Calculated properties

| Crystal | Space group | System | Functional | Remark | Result |
|---|---|---|---|---|---|
| GeSi2 (100) surface | No. 119 | H-capped slab of thickness 7.9 Å | DFT (PBE) | - | slab thickness between the outermost non-H nuclei 5.869 Å; shortest distance between non-H atoms 2.361 Å |
| Mo3SeS5 | No. 8 | - | GFN1-xTB (tight binding) | doubtful: it relaxed to a cell whose proportions differ from the given one's by over 8% | average volume per atom 18.1 Å^3/atom |
| BaLa2Cl8 | C2/m | (100) surface, 12.6 Å film | DFT (PBEsol) | - | valence band maximum below the vacuum level 7.49 eV |
| Ti3Ag (0001) surface | No. 194 | film thickness 4.8 Å | DFT (PBEsol) | - | average distance from each atom to its closest neighbor 2.745 Å; slab thickness between the outermost nuclei 2.382 Å; shortest interatomic distance d_min 2.721 Å |
| In3Se2S | No. 8 | 2D sheet, layer number N = 1 | optB88-vdW | doubtful: it includes the strain energy of another functional's geometry | ΔE_f -0.49 eV/atom |
| SrAl2Si2 | No. 164 | Ge-on-Al substitution (Ge_Al), sublattice concentration 1/12 | PET-MAD-S 1.6 (machine-learned potential) | - | substitution energy E_sub 0.87 eV |
| YGe2NbO8 | No. 82 | neutral Ge vacancy defect (Vac_Ge) (site 2 of 2), 24-atom host supercell | vdW-DF-cx | - | total spin moment per cell 4 μB; maximum atom-resolved spin moment 0.636 μB |
| Mn2NiAuSb2 | No. 160 | neutral Mn vacancy defect (Vac_Mn) (4-fold site), 24-atom host supercell | DFT (PBEsol) | - | density of states within about 0.4 eV of the Fermi energy 0.306 states/eV per atom; spin polarization ratio near the Fermi energy 42.51 %; total spin moment per cell 29.03 μB; maximum atom-resolved spin moment 3.774 μB |
| CdZnSeTe | P3m1 | neutral Se vacancy, 36-atom cell, from the pure elements | PBE+D3(BJ) | doubtful: it includes the strain energy of another functional's geometry | E_f 3.00 eV |
| BaAl4 | No. 139 | neutral Al vacancy defect (Vac_Al) (4-fold site), (001) biaxial strain ε = +1.5%, 25-atom cell, Al-rich limit | SCAN | doubtful: it includes the strain energy of another functional's geometry | E_f 1.18 eV |
| TaSiAs | P4/nmm | neutral Si-on-Ta antisite, 24-atom cell, from the pure elements | DFT (PBE) | - | E_f 4.04 eV |
| KNa2TaNb2O9 | Pm | - | revTPSS | doubtful: it includes the strain energy of another functional's geometry | ΔE_f -2.42 eV/atom |